DFT results

[DD-r2SCAN] hexagonal gallium(III) nitride, lithium dopant on a gallium site neighboring a scandium dopant on a gallium site (Li(Ga)–Sc(Ga)), net spin 2 μB at charge 0 and 1 μB at charge -1 (remark: the spin is unsure; such values missed their lab check): effective phonon energy (charge 0, along the 0/-1 configuration coordinate) = 36 meV, relaxation energy (charge -1, from the geometry of charge 0) = 0.74 eV, Huang Rhys factor (charge -1, from the geometry of charge 0) = 16, effective phonon energy (charge -1, along the 0/-1 configuration coordinate) = 43 meV, emission width at 0 K (electron capture at charge 0) = 0.42 eV
[DFT (r2SCAN)] cubic indium(III) oxide, bromine dopant on an oxygen site (Br(O)), net spin 0 μB at charge +3 and 1 μB at charge +2 (remark: one charge would lose its carrier to a band; such values missed their lab check): effective phonon energy (charge +3, along the +3/+2 configuration coordinate) = 27 meV, relaxation energy (charge +2, from the geometry of charge +3) = 1.80 eV, Huang Rhys factor (charge +2, from the geometry of charge +3) = 100, effective phonon energy (charge +2, along the +3/+2 configuration coordinate) = 16 meV
[hybrid DFT (HSE06)] InGaZnO4 [P2/m], Si on Ga's site next to a vacancy of In, with its cations ordered, on the In site with 6 O neighbours at a mean 2.19 Å, net spin 1 μB at charge -1 and 0 μB at charge -2 (remark: such values missed their lab check): effective phonon energy (charge -1, along the -1/-2 configuration coordinate) = 26 meV, relaxation energy (charge -2, from the geometry of charge -1) = 1.24 eV, Huang Rhys factor (charge -2, from the geometry of charge -1) = 35, effective phonon energy (charge -2, along the -1/-2 configuration coordinate) = 32 meV
[hybrid DFT (HSE06)] beta-silicon nitride, carbon dopant on a silicon site neighboring a germanium dopant on a silicon site (C(Si)–Ge(Si)), net spin 1 μB at charge +1 and 0 μB at charge 0, in a metastable form at charge 0 (remark: one vibration describes it poorly; such values missed their lab check): effective phonon energy (charge +1, along the +1/0 configuration coordinate) = 40 meV, Huang Rhys factor (charge 0, from the geometry of charge +1) = 21, effective phonon energy (charge 0, along the +1/0 configuration coordinate) = 70 meV, emission width at 0 K (electron capture at charge +1) = 0.44 eV
[HISS] monoclinic zirconium dioxide, chlorine dopant on an oxygen site (Cl(O)), on the O site with 3 Zr neighbours at a mean 2.09 Å, net spin 1 μB at charge +2 and 0 μB at charge +1 (remark: one charge is never the lowest (negative U); such values missed their lab check): effective phonon energy (charge +2, along the +2/+1 configuration coordinate) = 30 meV, relaxation energy (charge +1, from the geometry of charge +2) = 1.51 eV, Huang Rhys factor (charge +1, from the geometry of charge +2) = 42, effective phonon energy (charge +1, along the +2/+1 configuration coordinate) = 32 meV, emission width at 0 K (electron capture at charge +2) = 0.58 eV